compound & space group & method & result \\
\hline
Sb$_{5}$Te$_{4}$ & P$\bar{3}$m1 & r²SCAN & share of sunlight that a flat surface absorbs 26 %; plasmonic quality −ε1/ε2 at 633 nm 0.67; reflectance at 633 nm 76 %; transmittance of daylight through a film 10 nm thick 12 %; contrast of the reflectance between polarisations at 633 nm 2 points; ratio of the second-greatest to the greatest of the three principal plasma energies 1 \\
Ba$_{4}$PtHg$_{3}$ & P4/mmm & r2SCAN+rVV10 & share of sunlight that a flat surface absorbs 40 %; plasmonic quality −ε1/ε2 at 800 nm 0.72 \\
TaVC$_{2}$ & R$\bar{3}$m & r²SCAN & share of sunlight that a flat surface absorbs 42 %; plasmonic quality −ε1/ε2 at 633 nm 0.03; reflectance at 633 nm 49 %; transmittance of daylight through a film 10 nm thick 31 %; contrast of the reflectance between polarisations at 633 nm 4 points; ratio of the second-greatest to the greatest of the three principal plasma energies 0.96 \\
full-Heusler YPd$_{2}$Pb & - & r²SCAN & share of sunlight that a flat surface absorbs 41 %; plasmonic quality −ε1/ε2 at 633 nm 0.86; reflectance at 633 nm 66 %; transmittance of daylight through a film 10 nm thick 48 %; contrast of the reflectance between polarisations at 633 nm 0 points; ratio of the second-greatest to the greatest of the three principal plasma energies 1 \\
ZnAl & P6$_{3}$/mmc & r²SCAN & share of sunlight that a flat surface absorbs 13 %; plasmonic quality −ε1/ε2 at 633 nm 1.66; reflectance at 633 nm 88 %; transmittance of daylight through a film 10 nm thick 8 %; contrast of the reflectance between polarisations at 633 nm 3 points; ratio of the second-greatest to the greatest of the three principal plasma energies 0.96 \\
Ba2Cd3Sb4 & C222 & r²SCAN & share of sunlight that a flat surface absorbs 56 %; plasmonic quality −ε1/ε2 at 555 nm 0.00; reflectance at 555 nm 44 %; transmittance of daylight through a film 10 nm thick 27 %; contrast of the reflectance between polarisations at 555 nm 10 points \\
Hf5CN4 & R-3m & r²SCAN & share of sunlight that a flat surface absorbs 17 %; plasmonic quality −ε1/ε2 at 633 nm 6.60; reflectance at 633 nm 92 %; contrast of the reflectance between polarisations at 633 nm 4 points; ratio of the second-greatest to the greatest of the three principal plasma energies 1 \\
In$_{3}$Se$_{4}$ & R$\bar{3}$m & r2SCAN+rVV10 & share of sunlight that a flat surface absorbs 62 %; plasmonic quality −ε1/ε2 at 633 nm 0.00; reflectance at 633 nm 25 % \\